Simulation summary

aminated monoclinic HfO2(001), with 3.8 bridging NH2 and 3.8 bridging OH per nm², after adsorbing 5.7 HCl per nm², reaction HCl(g) → HCl(surface, split or whole), 1.05 nm² cell; rev-vdW-DF2//r²SCAN+rVV10 (remark: not checked against measurements; a rebuilt layer, which a real surface needn't reach; the starting surface has a lower form); cumulative average reaction energy up to this coverage, starting from zero -1.34 eV; incremental reaction energy, averaged from 3.8 per nm² up to this coverage -0.66 eV
Si(100)-(2×1), with one H on each dimer atom, after adsorbing 1.7 HCl per nm², reaction HCl(g) → HCl(surface, split or whole), 1.18 nm² cell; rev-vdW-DF2//r²SCAN+rVV10 (remark: r2SCAN+rVV10 missed its lab check on metals; a rebuilt layer, which a real surface needn't reach); cumulative average reaction energy up to this coverage, starting from zero -1.02 eV; incremental reaction energy, averaged from 0.8 per nm² up to this coverage -1.03 eV
initially bare Cu(100), after adsorbing 1.0 Br per nm², reaction 1/2 Br2(g) → Br(surface), 1.01 nm² cell; rev-vdW-DF2//r²SCAN+rVV10 (remark: r2SCAN+rVV10 missed its lab check); cumulative average reaction energy up to this coverage, starting from zero -1.97 eV
O-adsorbed Al(100) (θ = 25.1 O/nm², initially adsorbate-free surface), reaction O(g) → O(surface), cell area 1.27 nm²; rev-vdW-DF2//r²SCAN+rVV10 (remark: r2SCAN+rVV10 missed its lab check; a rebuilt layer, which a real surface needn't reach); cumulative average reaction energy up to this coverage, starting from zero -8.10 eV